With r2SCAN meta-GGA, we obtain for Pr2Ir3Al [R-3m, No. 166] a density of 12.92 g/cm³, an E_compound − E_competing phases of 1 meV atom⁻¹ and a density of states at the Fermi level of 0.42 per eV per atom.
With r2SCAN meta-GGA, we obtain for Li4P2O7 [P-1, No. 2] a density of 2.36 g/cm³, an E_compound − E_competing phases of -5 meV atom⁻¹ and an atomisation energy per atom of 5.06 eV per atom.
Calculations on Co2Mn3O8 [Pmn21] with r2SCAN meta-GGA yield a density of 5.29 g/cm³, an E_compound − E_competing phases of -7 meV atom⁻¹ and an atomisation energy per atom of 5.03 eV per atom. Measurements on it find a density of 5.13 g/cm³ (orthorhombic).
With r2SCAN+rVV10, we obtain for Sc2Se3 [Fddd, No. 70] (spin polarisation off) a density of 4.55 g/cm³ and an atomisation energy per atom of 5.28 eV per atom. As measured, Sc2Se3 (Fddd) has a cohesive energy of 4.91 eV per atom (heats of formation). As measured, Sc2Se3 (Sc2S3 type, orthorhombic, Fddd) has a density of 4.55 g/cm³ (298 K).
With r2SCAN+rVV10, we obtain for skutterudite CoSb3 a density of 7.66 g/cm³, an E_compound − E_competing phases of -67 meV atom⁻¹ and an atomisation energy per atom of 3.47 eV per atom. In the lab, CoSb3 (Im-3) shows a density of 7.64 g/cm³ (skutterudite, 298 K, X-ray density).
With r2SCAN+U, we obtain for KMn5(SeO3)6 [C2/c, No. 15] a density of 4.08 g/cm³ and an E_compound − E_competing phases of -7 meV atom⁻¹.
Calculations on Ag4Cd3Zn [P4/mmm] with r2SCAN meta-GGA yield a density of 9.67 g/cm³, an E_compound − E_competing phases of 8 meV atom⁻¹, an atomisation energy per atom of 2.08 eV per atom and a density of states at the Fermi level of 0.25 per eV per atom.
With r2SCAN meta-GGA, we obtain for HfSi [Fm-3m, No. 225] a density of 8.99 g/cm³, an atomisation energy per atom of 6.12 eV per atom and a density of states at the Fermi level of 0.224 per eV per atom. Measurements on HfSi (Pnma) find a density of 10.28 g/cm³ (X-ray).